DFT results

formula, space group, system, theory, result, expt.
monoclinic Cu2H, C2/m, -, PBE, density ρ 7.999 g/cm³; nearest-neighbor distance averaged over all atoms 1.908 Å; length of lattice vector a 4.571 Å; lattice parameter b 2.648 Å; unit-cell parameter c 4.642 Å; β (conventional cell) 108.8 deg, -
Nb3AsP2, Cm, Cm order with 50% unlike pairs, PBEsol, density ρ 7.160 g/cm³; nearest-neighbor distance averaged over all atoms 2.532 Å; length of lattice vector a 11.88 Å; lattice parameter b 3.356 Å; unit-cell parameter c 10.08 Å; β (conventional cell) 106.4 deg, -
orthorhombic CoFePtNi, Pmmm, -, PBE, density ρ 12.29 g/cm³; nearest-neighbor distance averaged over all atoms 2.580 Å; length of lattice vector a 3.640 Å; lattice parameter b 3.656 Å; unit-cell parameter c 3.741 Å; Co-site bond length averaged over the 12 nearest neighbours 2.602 Å, -
Au3Ag3Bi2, Pmm2, -, PBEsol, density ρ 13.57 g/cm³; nearest-neighbor distance averaged over all atoms 2.867 Å; length of lattice vector a 3.236 Å; lattice parameter b 9.216 Å; unit-cell parameter c 5.467 Å; Bi-site bond length averaged over the 12 nearest neighbours 3.153 Å, -
CoPtCu, I4mm, -, PBE, density ρ 13.48 g/cm³; nearest-neighbor distance averaged over all atoms 2.567 Å; length of lattice vector a 2.706 Å; unit-cell parameter c 10.68 Å; Cu-site bond length averaged over the 12 nearest neighbours 2.648 Å, -
Cs2Cd3P2Se, P6/mmm, -, PBE, density ρ 2.783 g/cm³; nearest-neighbor distance averaged over all atoms 3.025 Å; length of lattice vector a 8.228 Å; unit-cell parameter c 7.572 Å; P-site bond length averaged over the 3 nearest neighbours 2.375 Å, -
hexagonal SbAgSn2Bi2, P-6m2, -, PBE, density ρ 8.815 g/cm³; nearest-neighbor distance averaged over all atoms 3.153 Å; length of lattice vector a 5.482 Å; unit-cell parameter c 6.405 Å; Bi-site bond length averaged over the 11 nearest neighbours 3.380 Å, -
Cu2HgSiTe4, Ama2, -, r²SCAN, density ρ 6.393 g/cm³; nearest-neighbor distance averaged over all atoms 2.597 Å; length of lattice vector a 8.569 Å; lattice parameter b 8.631 Å; unit-cell parameter c 12.17 Å, "Cu2HgSiTe4 (stannite, I-42m): density = 6.551 g/cm³ (300 K, X-ray)"
tetragonal BaMoSb2, I4/mmm, -, PBEsol, density ρ 7.098 g/cm³; nearest-neighbor distance averaged over all atoms 2.978 Å; length of lattice vector a 4.193 Å; unit-cell parameter c 25.38 Å; Mo-site bond length averaged over the 8 nearest neighbours 2.858 Å, -
tetragonal Cd4CI4, I4/mmm, -, r²SCAN, density ρ 6.783 g/cm³; nearest-neighbor distance averaged over all atoms 2.803 Å; length of lattice vector a 5.271 Å; unit-cell parameter c 17.08 Å; I-site bond length averaged over the 4 nearest neighbours 3.223 Å, -
cubic Zr3TiN4, Pm-3m, -, PBE, density ρ 6.795 g/cm³; nearest-neighbor distance averaged over all atoms 2.259 Å; length of lattice vector a 4.519 Å; Zr-site bond length averaged over the 6 nearest neighbours 2.259 Å, -
tetragonal Ba2LaTi3O8, P4/mmm, -, PBE, density ρ 5.970 g/cm³; nearest-neighbor distance averaged over all atoms 2.152 Å; length of lattice vector a 4.019 Å; unit-cell parameter c 11.80 Å; La-site bond length averaged over the 8 nearest neighbours 2.602 Å, -
B2 BeCo, -, -, PBEsol, density ρ 6.686 g/cm³; nearest-neighbor distance averaged over all atoms 2.221 Å; length of lattice vector a 2.565 Å; Co-site bond length averaged over the 8 nearest neighbours 2.221 Å, "density = 6.307 g/cm³ (X-ray density), a = 2.61 Å (CsCl type, 298 K)"
trigonal WVN2, P-3m1, -, PBE, density ρ 11.51 g/cm³; nearest-neighbor distance averaged over all atoms 2.110 Å; length of lattice vector a 2.812 Å; unit-cell parameter c 5.536 Å; V-site bond length averaged over the 6 nearest neighbours 2.085 Å, -
Ca3VS4, Pm-3m, -, PBEsol, density ρ 3.042 g/cm³; nearest-neighbor distance averaged over all atoms 2.734 Å; length of lattice vector a 5.467 Å; S-site bond length averaged over the 6 nearest neighbours 2.734 Å, -
orthorhombic GeSn3O8, Cmmm, -, PBEsol, density ρ 6.708 g/cm³; nearest-neighbor distance averaged over all atoms 1.974 Å; length of lattice vector a 6.614 Å; lattice parameter b 6.640 Å; unit-cell parameter c 6.277 Å; Sn-site bond length averaged over the 6 nearest neighbours 2.064 Å, -